First-principles data

layered α-LiAlO₂, +1.2% (0001) biaxial strain
functional: DFT-HSE06
calculated VBM–CBM gap: 7.97 eV

TiSi2C3 [P3m1]
functional: rev-vdW-DF2
V/N: 10.9 Å3/atom

Au₂GeS₃ [Fdd2]
functional: DFT (LDA)
remark: doubtful: it includes the strain energy of another functional's geometry
ΔH_f: -0.15 eV per atom

RbBr2F [P4/mmm]
functional: TPSS
calculated VBM–CBM gap: 1.80 eV